Calculations on Ca1 Mg5 Ni2 O8 (space group I4/mmm) with r2SCAN yield a formation energy of -2.51 eV/atom.

With r2SCAN, we obtain for Co2 Cu3 La1 (space group Cmmm) a formation energy of -0.03 eV/atom.

With r2SCAN, we obtain for SrAgNbO4 (space group Cmc21) a formation energy of -2.46 eV/atom.

With r2SCAN, we obtain for fluorite-type magnesium fluoride (space group Fm-3m) a formation energy of -3.68 eV/atom. In experiments on MgF2 (P42/mnm), the formation enthalpy is -1124 kJ/mol (298 K, fluorine bomb calorimetry).

Calculations on Au3 Ir2 (space group P4/nmm) with r2SCAN yield a formation energy of 0.03 eV/atom.

With r2SCAN, we obtain for Ag1 Ga1 (space group Pnma) (no spin) a formation energy of 0.02 eV/atom.

With r²SCAN+rVV10, we obtain for Ni1 Se6 Sn1 Y2 (space group C2) a formation energy of -1.25 eV/atom.

Calculations on Be4SnS4 (space group I4/m) with r²SCAN+rVV10 yield a formation energy of -0.61 eV/atom.

Calculations on RbNaCoMnSe3 (space group Pccn) with r2SCAN yield a formation energy of -0.99 eV/atom.

Calculations on Cu2 Mg1 Mn3 O8 (space group P4_332) with r²SCAN+U yield a formation energy of -1.80 eV/atom.

Calculations on Al1 N1 Ti1 (space group P3m1) with r2SCAN yield a formation energy of -1.38 eV/atom.

With r2SCAN, we obtain for Cr3 Si1 Sr1 (space group R-3m) a formation energy of -0.07 eV/atom.

With r²SCAN+rVV10, we obtain for In1 Ni3 P5 (space group P2_1) a formation energy of -0.33 eV/atom.

With r²SCAN+rVV10, we obtain for Bi2 O5 Ta1 (space group P-1) a formation energy of -2.09 eV/atom.

With r²SCAN+rVV10, we obtain for AgO (space group P42/mmc) a formation energy of -0.17 eV/atom. As measured, Ag2O2 (P21/c) has a formation enthalpy of -5.8 kcal/mol, or -0.0629 eV/atom (298 K).

With r2SCAN, we obtain for As3 Ba2 Cu1 Mn3 Te1 (space group P4/nmm) a formation energy of -0.94 eV/atom.